A surface O atom (bonded to Si, and to Hf of the adsorbate; 0.9 Å below the adsorbate-free surface's top heavy atom; one of 3 alike) beside reacted Hf(NEtMe)4 (split into C6H16HfN2 (on O and Si) and 2 × C3H8N (on Si)) on dried a-SiO2 with strained, exposed Si atoms and 1.4 free OH groups per nm² (θ = 0.69 nm⁻²) was studied in r2SCAN on r2SCAN+rVV10 geometries (remark: one small patch, and a learned potential made the glass; the surface is metastable, as it has a lower form; other products may be lower), where its Bader charge of O (ground state) equals -1.47 e, its Bader charge of O (with the core hole, counting its charge) equals -0.84 e and its range of the initial-state O 1s shifts over the like atoms (highest less lowest) equals 0.25 eV.